First-principles data

[r2SCAN ΔSCF] beta-silicon nitride (P63/m, No. 176), N_i, charge +1, on the N site with 3 Si at 1.73 Å, atom: Si with 5 N at 1.72 to 1.87 Å, 1.9 Å from the defect (remark: such values missed their lab check; the frozen core may make Si's shifts 10 to 20% too large): Si 2p XPS chemical shift relative to the defect-free host = 1.04 eV, initial-state component of the silicon 2p XPS chemical shift, referenced to the defect-free host = 1.07 eV, final-state relaxation contribution to the Si 2p BE shift from the perfect-lattice value = -0.03 eV
[HSE06 ΔSCF] SiO2 on (111) silicon, Si atom (bonded to 3 O at 1.61 to 1.66 Å and 1 Si at 2.55 Å; 1.4 Å from the defect's centre; 2.8 Å into the amorphous SiO2 from the interface) at an O vacancy (charge 0; 3.8 Å into the amorphous SiO2 from the interface) in a stack (remark: atoms' shifts narrowly missed their lab check; one small model of the interface; the frozen core made Si's shifts 12% too large in test molecules; includes this model's interface dipole): Si 2p CLS vs. the average BE inside defect-free Si = 3.15 eV
[r2SCAN ΔSCF] diamond cubic silicon, B_Si–Sb_Si center, charge 0, atom: Si with 3 Si at 2.34 to 2.35 Å and 1 Sb at 2.58 Å, 2.6 Å from the defect (remark: such values missed their lab check; one k-point can split like atoms by about 0.3 eV; the frozen core may make Si's shifts 10 to 20% too large): Si 2p XPS chemical shift relative to the defect-free host = 0.25 eV, initial-state component of the silicon 2p XPS chemical shift, referenced to the defect-free host = 0.31 eV, final-state relaxation contribution to the Si 2p BE shift from the perfect-lattice value = -0.06 eV
[PBEsol ΔSCF on r2SCAN geometries] alpha-quartz SiO2 (P3221), F on O's site next to a vacancy of Si, charge -1, atom: Si with 5 O at 1.67 to 1.83 Å and 1 Si at 2.50 Å, 1.8 Å from the defect (remark: such values missed their lab check; the frozen core may make Si's shifts 10 to 20% too large): Si 2p XPS chemical shift relative to the defect-free host = -1.36 eV
[r2SCAN ΔSCF on HSE06 geometries] Si3N4 on Si(001), Si atom (bonded to 4 Si at 2.36 to 2.51 Å; 4.2 Å from the defect's centre; 8.1 Å into the Si from the interface) at interstitial H (charge -1; 8.1 Å into the Si from the interface) in a stack (remark: atoms' shifts narrowly missed their lab check; one small model of the interface; the frozen core made Si's shifts 12% too large in test molecules): Si 2p CLS vs. the average BE inside defect-free Si = -0.72 eV
[PBEsol ΔSCF on HSE06 geometries] ZrO2/SiO2/(001) Si heterostructure, Si atom (bonded to 4 O at 1.62 to 1.63 Å; 2.4 Å into the amorphous SiO2 from the Si/SiO2 interface at the channel's lower face) in a stack (remark: atoms' shifts narrowly missed their lab check; one small model of the interface; the frozen core made Si's shifts 12% too large in test molecules; includes this model's interface dipole): EB − ⟨EB⟩ for Si 2p (average taken inside the Si layer) = 3.56 eV, initial-state Si 2p core-level shift with respect to the average line position in the Si interior = 1.60 eV, total minus initial-state Si 2p core-level shift (both relative to the mean line inside the Si) = 1.96 eV
[r2SCAN ΔSCF on HSE06 geometries] SiO2/4H-SiC (polar faces, model 3), Si atom (bonded to 4 C at 1.83 to 1.89 Å; 1.8 Å from the defect's centre; 1.4 Å into the 4H-SiC from the interface at the C face (000-1) of 4H-SiC) at a C dangling bond (backed by three Si) (charge 0; spin moment 1 μB; 1.0 Å into the 4H-SiC from the interface at the C face (000-1) of 4H-SiC) in a stack (remark: atoms' shifts narrowly missed their lab check; one small model of the interface; the mean of any spin-split line; the frozen core made Si's shifts 12% too large in test molecules): Si 2p BE shift vs. the same atom without the defect = -0.07 eV
[HSE06 ΔSCF on r2SCAN geometries] HfSiO4 (I41/amd), Y on Hf's site, charge -1, atom: Si with 4 O at 1.61 to 1.63 Å, 3.0 Å from the defect (remark: such values missed their lab check; the frozen core may make Si's shifts 10 to 20% too large): Si 2p XPS chemical shift relative to the defect-free host = -0.48 eV
[r2SCAN ΔSCF on HSE06 geometries] HfO2/SiO2/(110) Si heterostructure, Si atom (bonded to 4 O at 1.62 to 1.64 Å; 2.1 Å into the amorphous SiO2 from the Si/SiO2 interface at the channel's upper face) in a stack (remark: atoms' shifts narrowly missed their lab check; one small model of the interface; the frozen core made Si's shifts 12% too large in test molecules; includes this model's interface dipole): EB − ⟨EB⟩ for Si 2p (average taken inside the Si layer) = 3.56 eV
[HSE06 ΔSCF on r2SCAN geometries] Si2N2O (Cmc21), vacancy of O next to a vacancy of O, charge +2, atom: Si with 3 N at 1.75 to 1.77 Å, 1.4 Å from the defect (remark: such values missed their lab check; the frozen core may make Si's shifts 10 to 20% too large): Si 2p XPS chemical shift relative to the defect-free host = 0.58 eV
[HSE06 ΔSCF on r2SCAN geometries] 4H-silicon carbide (P63mc, No. 186), As_Si–C_i center, 4H polytype, charge -1, on the Si site with 4 C at 1.89 to 1.90 Å, atom: Si with 5 C at 1.86 to 1.96 Å, 2.0 Å from the defect (remark: such values missed their lab check; the frozen core may make Si's shifts 10 to 20% too large): ΔEB(Si 2p) relative to the same site in the perfect lattice = -0.71 eV, Si 2p BE shift referenced to the mean over Si sites in the pristine host = -0.69 eV
[PBEsol ΔSCF on HSE06 geometries] SiO2/Si0.75Ge0.25(001) strained to Si, Si atom (bonded to 1 F at 1.58 Å and 3 O at 1.58 to 1.62 Å; bonded to the added F; 4.4 Å into the amorphous SiO2 from the interface) at an O vacancy with added F (charge 0; spin moment 1 μB; 3.8 Å into the amorphous SiO2 from the interface) in a stack (remark: atoms' shifts narrowly missed their lab check; one small model of the interface; the alloy is an ordered stand-in; the mean of any spin-split line; the frozen core made Si's shifts 12% too large in test molecules): Si 2p BE shift vs. the same atom without the defect = 0.51 eV